Task: estimate the r²SCAN result for the 119Sn Mössbauer spectrum of SnTiZr₃ (P2₁/c, #14).
Answer: isomer shift at Sn nuclei (CaSnO₃ or SnO₂ standard) 1.58 mm/s, quadrupole splitting (QS) at the Sn site 0.19 mm/s and EFG asymmetry parameter η at the Sn site 0.24

Task: estimate the HSE result for YCs₃F₆ (I4/mmm, #139).
Answer: calculated band gap 7.3 eV

Task: estimate the r²SCAN result for Pd₆Zr₅Hf (C2/m, #12).
Answer: mean Bader atomic volume of hafnium 13.0 Å^3, mean Bader atomic volume of zirconium 15.2 Å^3 and mean Bader atomic volume of palladium 22.2 Å^3

Task: estimate the r²SCAN result for UPtBaO₆ (P3̄1c, #163).
Answer: DOS effective mass md* of the conduction band 21 m_e, conduction band effective density of states Nc at 300 K 2.4e+21 cm⁻³, energy of the next conduction band above the lowest one 0.00 eV, hole effective mass mh* 1.8 m_e, hole density-of-states effective mass 2.8 m_e and 300 K effective density of valence-band states NV 1.2e+20 cm⁻³

Q: What does r²SCAN give for Pt₃Pd₃Mo (P6₃/m, #176)?
A: The nearest-neighbour bond length d(Mo–Pd) is 2.73 Å and the nearest-neighbour bond length d(Pd–Pt) is 2.74 Å.

Q: What does r²SCAN give for MnMo₅W₆ (P1̄, #2)?
A: The ρλ along the worst axis is 18.4 ×10⁻¹⁶ Ω m².

Q: What does r²SCAN give for ZnIr₂Ge (P4/mmm, #123)?
A: The volume-specific absorption cross-section σ_abs/V of a small sphere in H₂O (400–700 nm) is 14 μm²/μm³ and the volume-specific absorption cross-section σ_abs/V of a small sphere in H₂O (700–1350 nm) is 5.8 μm²/μm³.

Q: What does r²SCAN give for Pt₃PdBa₂ (R3̄m, #166)?
A: The imaginary part of the interband dielectric function at 0.5 eV is 22, the imaginary part of the interband dielectric function at 0.75 eV is 22, the imaginary part of the interband dielectric function at 1 eV is 22, the imaginary part of the interband dielectric function at 1.25 eV is 19, the imaginary part of the interband dielectric function at 1.5 eV is 24 and the imaginary part of the interband dielectric function at 2 eV is 25.